binary-encounter-Bethe (BEB) theory on Hartree-Fock orbitals with an ωB97M-V threshold predicts that gaseous WF2Cl3 (name: trichlorodifluorotungsten) (remark: not checked against measurements; Hartree-Fock's electronic state may differ from DFT's) has a total electron-impact ionization cross section at 70 eV of 13.8 Å², a total electron-impact ionization cross section at 100 eV of 13.8 Å², a total electron-impact ionization cross section at 200 eV of 11.4 Å², a total electron-impact ionization cross section at 500 eV of 6.91 Å² and a total electron-impact ionization cross section at 1000 eV of 4.25 Å². r2SCAN+rVV10 gives β-Si3N4(0001) with 6.0 NH2 and 6.0 NH per nm², after replacing 4.0 NH2 per nm² by Br (1.50 nm² cell) a shift of the vacuum level from the unmodified surface (against the potential deep in the slab) of 1.67 eV.